Crystal	System	Theory	Result
gaseous BCl2(dmae)	dmae: 2-dimethylaminoethoxo	PBE0-D3(BJ)	shortest B–Cl bond distance between the central atom and a ligand 1.823 angstrom; longest B-Cl bond length, centre to ligand 1.870 angstrom; interatomic distance between the central boron atom and the oxygen atom of the ligand 1.409 angstrom; interatomic distance between the central boron atom and the nitrogen atom of the ligand 1.662 angstrom; IAO charge on the central B 0.30 e; Bader charge of the central B atom 2.16 e
gaseous BCl3(SMe2)⁻	doublet, in loosely held pieces, anion of: trichloro(dimethyl sulfide)boron	ωB97X-D3(BJ)	shortest B–Cl distance 1.860 angstrom; d(B–S) 1.891 angstrom
gaseous BCl3⁺	doublet, cation of: boron trichloride	ωB97X-D3(BJ)	length of the shortest bond between central B and ligand Cl 1.661 angstrom; longest center-to-ligand B–Cl distance 1.765 angstrom; narrowest Cl–B–Cl angle 95 degrees; widest Cl–B–Cl angle 133 degrees